First-principles data

According to r2SCAN-D4//ωB97X-D3(BJ), the gas-phase dissociative ionization e⁻ + ZrCpBr → ZrBr + Cp⁺ + 2 e⁻ (remark: not checked against measurements; a ground state's spin is unsure) has a thermochemical threshold energy at 0 K of 12.96 eV.
According to PBE0-D3(BJ)//ωB97X-D3(BJ), the gas-phase dissociative ionization e⁻ + NMe2Pr → nPr + NMe2⁺ + 2 e⁻ (parent molecule: N,N-dimethylpropylamine) (remark: a ground state's spin is unsure; the ion is taken intact, though it has a lower isomer) has a thermochemical threshold energy at 0 K of 11.80 eV.